First-principles data

We ran HSE06 on the (010) surface of LaScNiS3 in P2_1/m, No. 11 (3.7 Å thick) and found that its calculated band-gap energy is 1.71 eV.